Computed values

1. LiSrB3S6 (Cc): r2SCAN with spin–orbit coupling valence spin splitting 2 meV, conduction spin splitting 1 meV